Computed values

1. orthorhombic Rb₂LiAgBr₂Cl₂ (space group Pmm2): r²SCAN hole conductivity effective mass (directional harmonic mean) 1.074 mₑ, median photon energy of the optical transitions 9.548 eV
2. monoclinic C₃H₃IN₂O₃ (space group P2₁/m): r2SCAN+D3(BJ) (remark: doubtful) hole conductivity effective mass (directional harmonic mean) 2.098 mₑ
3. tetragonal CS₂ (space group P4₂/mnm): LAK (remark: doubtful) hole conductivity effective mass (directional harmonic mean) 1.190 mₑ
4. triclinic C₆H₂₂Br₄N₂Sn (space group P1̄), at 2 GPa: LDA hole conductivity effective mass (directional harmonic mean) 2.167 mₑ
5. trigonal ordered Ga₀.₅Al₀.₅As (space group P3m1): LDA hole conductivity effective mass (directional harmonic mean) 0.148 mₑ
6. monoclinic ordered K₀.₄Li₀.₆Br (space group C2/m): PBEsol hole conductivity effective mass (directional harmonic mean) 1.120 mₑ
7. tetragonal Cs₂NiBrCl₅ (space group I4mm), +1.2% biaxial strain in the (001) plane: r²SCAN (remark: doubtful) hole conductivity effective mass (directional harmonic mean) 1.693 mₑ
8. orthorhombic MgSiN₂, -0.8% uniaxial strain along [001]: TASK hole conductivity effective mass (directional harmonic mean) 1.376 mₑ
9. cubic BaSrInVO₆ (space group F4̄3m): optB88-vdW (remark: doubtful) hole conductivity effective mass (directional harmonic mean) 1.270 mₑ
10. monoclinic Ga₄Al₂P₃As₃ (space group Pm), +3.6% uniaxial strain along [100]: r²SCAN hole conductivity effective mass (directional harmonic mean) 0.200 mₑ, energy difference ΔE with respect to the unstrained lattice 11.22 meV atom⁻¹, uniaxial stress (tension positive) 4.659 GPa
11. orthorhombic Lu₂SSe₂ (space group Immm), +1% uniaxial strain along [001]: mTASK hole conductivity effective mass (directional harmonic mean) 0.441 mₑ
12. rhombohedral ordered In₀.₁₂₅Ga₀.₃₇₅Al₀.₅N (space group R3m): PBEsol hole conductivity effective mass (directional harmonic mean) 0.740 mₑ
13. C6H2B2Cl2O4 (space group P-1), at 2 GPa: PBEsol+D3(BJ) (remark: doubtful) hole conductivity effective mass (directional harmonic mean) 1.642 mₑ
14. KMnCl3 (space group Pm-3m), at 2 GPa: LDA hole conductivity effective mass (directional harmonic mean) 0.948 mₑ, largest atomic spin magnetic moment 4.124 Bohr magnetons [experiment: KMnCl3 (β, Pnma) at ambient pressure: ordered moment 3.78 μB (for Mn, spiral magnetic structure)]
15. rhombohedral Sr₂TeI₂ (space group R3̄m): SCAN+rVV10 hole conductivity effective mass (directional harmonic mean) 0.674 mₑ
16. trigonal La₃Y₂GaO₉ (space group P3m1): PBEsol hole conductivity effective mass (directional harmonic mean) 6.534 mₑ
17. PbBiAsSe5 (space group P-1): PBEsol (remark: doubtful) hole conductivity effective mass (directional harmonic mean) 0.858 mₑ
18. trigonal Ti₃Si₅C₈ (space group P3m1): r²SCAN hole conductivity effective mass (directional harmonic mean) 0.589 mₑ
19. CO₂-III (space group Cmce): r2SCAN+D3(BJ) hole conductivity effective mass (directional harmonic mean) 2.705 mₑ
20. triclinic C₆H₁₀Cl₄N₄Pt (space group P1̄), at 1.5 GPa: optB88-vdW (remark: doubtful) hole conductivity effective mass (directional harmonic mean) 4.223 mₑ
21. triclinic C₁₀H₁₄O₄Pt (space group P1̄), at 6 GPa: rVV10 (remark: doubtful) hole conductivity effective mass (directional harmonic mean) 1.435 mₑ
22. orthorhombic PbZn₄S₃Se₂ (space group Imm2): r2SCAN+rVV10 hole conductivity effective mass (directional harmonic mean) 0.395 mₑ
23. CaAu2SiSe4 (space group I222): optB88-vdW hole conductivity effective mass (directional harmonic mean) 0.579 mₑ
24. monoclinic LiAg₃Cd₂Ge₂S₄Se₄ (space group C2): r²SCAN hole conductivity effective mass (directional harmonic mean) 0.429 mₑ
25. orthorhombic CTe₂ (space group Pbcn): SCAN+rVV10 hole conductivity effective mass (directional harmonic mean) 0.470 mₑ
26. monoclinic SbAlI₆ (space group C2/m): rev-vdW-DF2 hole conductivity effective mass (directional harmonic mean) 2.171 mₑ
27. ilmenite-type LiNbO3 (space group R-3), +2.25% uniaxial strain along [1-100], other dimensions held: vdW-DF-cx (remark: doubtful) hole conductivity effective mass (directional harmonic mean) 1.855 mₑ
28. monoclinic ordered BeGeP₁.₅As₀.₅ (space group C2): WC hole conductivity effective mass (directional harmonic mean) 0.243 mₑ
29. monoclinic Na₂ScSbSe₄ (space group P2/m): rMS-RPBEl (remark: doubtful) hole conductivity effective mass (directional harmonic mean) 0.383 mₑ
30. monoclinic Si₂GeC₃ (space group Cm), +1.6% biaxial strain in the (100) plane: r²SCAN hole conductivity effective mass (directional harmonic mean) 0.609 mₑ, mean in-plane normal stress in the tension-positive convention 8.668 GPa
31. monoclinic AlB₂N₃ (space group C2/m), at 1.5 GPa: vdW-DF (remark: doubtful) hole conductivity effective mass (directional harmonic mean) 1.076 mₑ
32. rhombohedral ordered MgIn₁.₅Ga₀.₅O₄ (space group R3̄m): r²SCAN hole conductivity effective mass (directional harmonic mean) 1.360 mₑ